Calculations on (NH4)4(CO3)(HCO3)2·H2O (space group Fmm2) with r2SCAN+rVV10 yield a theoretical band gap of 5.31 eV. Calculations on rubidium tin chloride (RbSnCl<sub>3</sub>) (space group R3c) with r2SCAN+rVV10 yield a theoretical band gap of 3.50 eV. With HSE06, we obtain for Ag2 Cd1 Ge1 Te4 (space group I-4) a theoretical band gap of 0.78 eV. Calculations on rubidium gold telluride (RbAuTe) (space group Pmma) with r2SCAN+rVV10 yield a theoretical band gap of 1.17 eV.